MgBe4CdTe6 in P3 by DFT (LDA) (remark: doubtful: it includes the strain energy of another functional's geometry) -> mixing energy relative to Be5CdTe6 and Mg5CdTe6 in the P31m structure 41.53 meV/atom